Computed values

| Crystal | Space group | Theory | Tuned share of exact exchange at short range [%] | Spread of the Wannier function that it's tuned on [Å²] |
|---|---|---|---|---|
| Bi$_2$SrTe$_4$ | No. 62 | an optimally tuned hybrid (PBE-based) | 27.3 | 3.73 |
| CdMg$_2$Se$_3$ | No. 36 | an optimally tuned hybrid (PBE-based) | 38.1 | 2.62 |
| chalcopyrite CuGaTe$_2$ | No. 122 | an optimally tuned hybrid (PBE-based) | 27.8 | 7.36 |
| Au$_2$Ga$_2$S$_3$Te | No. 5 | an optimally tuned hybrid (PBE-based) | 27.3 | 3.16 |
| O$_8$SnTi$_3$ | No. 3 | an optimally tuned hybrid (PBE-based) | 22.1 | 1.03 |
| SrGa2B2O7 | Cmcm | an optimally tuned hybrid (PBE-based) | 28.9 | 1.07 |
| AlSiTe | R-3m | an optimally tuned hybrid (PBE-based) | 20.9 | 2.33 |
| GeSiTe3 | P21/c | an optimally tuned hybrid (PBE-based) | 34.4 | 3.07 |
| SrGa2O4 | P21/c | an optimally tuned hybrid (PBE-based) | 28.5 | 1.07 |
| Ga$_2$N$_4$Sr$_3$ | No. 52 | an optimally tuned hybrid (PBE-based) | 17.4 | 2.20 |
| BiO$_4$Zr | No. 2 | an optimally tuned hybrid (PBE-based) | 22.9 | 1.11 |
| Cd$_2$CuGaSe$_4$ | No. 121 | an optimally tuned hybrid (PBE-based) | 32.3 | 2.84 |